When Eu-doped polar orthorhombic HfO2 (Pca2₁) with Eu on 12.5% of cation sites and charge-compensating vacancies on 3.12% of O sites (zero external stress, one Hf28Eu4O62 SQS supercell, one domain, index 1 for the long axis and 3 for the polar axis, pointing along P relative to fluorite) is calculated with r²SCAN+rVV10 (remark: not checked against measurements), the piezoelectric constant e33 is -0.86 C/m², the piezoelectric constant e31 is -0.29 C/m², the piezoelectric constant e32 is -1.11 C/m², the piezoelectric constant e15 is 0.22 C/m² and the piezoelectric constant e24 is 0.65 C/m². When an O vacancy with added F near the interface of amorphous SiO2 on amorphous InGaZnO4 (0.8 Å into the amorphous InGaZnO4 from interface 1) is calculated with HISS (remark: one site in one model; a lower structure may be missing; not checked against measurements), the passivation reaction energy (negative if exothermic) exchanging atoms with F2 molecules (Fermi level at mid-gap of amorphous InGaZnO4) is -3.66 eV and the passivation reaction energy (negative if exothermic) from HF, releasing 1/2 H2 (Fermi level at mid-gap of amorphous InGaZnO4) is -0.62 eV. We ran PBE0-D3(BJ)/SMD//B3LYP-D4 on the aqueous oxidation of the Si-Si bond of SiH(OSiH3)2-SiH3 (a cluster model of silicon's native oxide) by H2O2 (reactants plus 3 explicit H2O, etchant conc. 1 M, multistep oxidative route) (remark: this method missed its lab check; in ωB97M-V/SMD it lies below a neighboring minimum, so is no barrier from that side) and found that its Gibbs energy of the first transition state relative to the separated reactants (Si-O forms and H transfer, 25 °C) is 62.6 kJ/mol. We ran DFT (r2SCAN) on H at an interstitial site in amorphous In-Ga-Zn oxide (In:Ga:Zn = 1:1:4 at. ratio) (q = -1, O–H group with O–Ga = 1.91 Å, O–Zn = 2.06, 2.46 Å, H···O = 1.82 Å to the next O) (remark: a learned potential made the glass; this method's wavenumbers just missed their lab check) and found that its harmonic O-H stretch wavenumber is 3365 cm-1, its O-H bond length is 0.983 Å and its Bader charge of H is 0.61 e. We ran r²SCAN-D4//ωB97X-D3(BJ) on the gas-phase formation of Cu(HCOO) and HI from CuI and HCOOH by protonolysis (remark: the same calculation in ωB97M-V missed its lab check on transition metals' reaction enthalpies) and found that its reaction enthalpy at 298 K is 83.7 kJ/mol. When the reaction Ge-O-H* + Hf(NMe2)4 → Ge-O-Hf(NMe2)3* + HNMe2 (next cycle's ligand exchange; following O-H* + GeCl4 → O-GeCl3* + HCl and then O-GeCl3* + H2O → O-GeCl2(OH)* + HCl and then O-GeCl2(OH)* + H2O → O-GeCl(OH)2* + HCl and then O-GeCl(OH)2* + H2O → O-Ge(OH)3* + HCl; the grafted Ge is bonded to one O of the surface) on hydroxylated α-cristobalite SiO2(101) with 4.9 single silanols per nm² (slab model with a 1.63 nm² lateral cell) is calculated with rev-vdW-DF2//r²SCAN+rVV10 (remark: not checked against measurements; includes a rearrangement after desorption; other bonds change too), the desorption energy of the gaseous product is -0.02 eV. We ran CCSD(T)//ωB97X-D3(BJ) on the gas-phase dissociative electron attachment e⁻ + Sb(NMe2) → Sb⁻ + NMe2 (remark: not checked against measurements; a ground state's spin is unsure) and found that its thermochemical threshold energy at 0 K is 0.82 eV. When gaseous AlF3(OH2) is calculated with PBE0-D3(BJ), the dipole moment is 5.36 D, the HOMO energy is -10.69 eV, the calculated HOMO-LUMO gap is 9.27 eV, the zero-point energy is 87.9 kJ/mol, the standard entropy at 298 K is 341 J/(mol K) and the harmonic wavenumber of the strongest infrared band is 900 cm-1.